Calculated properties

According to PET-OMAD-S+D3(BJ) (machine-learned potential), Al$_2$SSe (space group P$\bar{6}$m2) (remark: without LO-TO splitting) has a highest Γ-point phonon frequency of 469 cm-1. At the r2SCAN level, the Ru-Pt compound RuPt (space group P4/mmm) (remark: without LO-TO splitting) shows a highest Γ-point phonon frequency of 203 cm-1. According to GFN1-xTB (tight binding), Pt7Sn (space group Fm-3m) (remark: without LO-TO splitting) has a highest Γ-point phonon frequency of 177 cm-1. According to PET-MAD-S 1.6 (machine-learned potential), Cd$_2$Hg$_4$S$_3$Se$_3$ (space group Cm) (remark: without LO-TO splitting) has a highest Γ-point phonon frequency of 274 cm-1.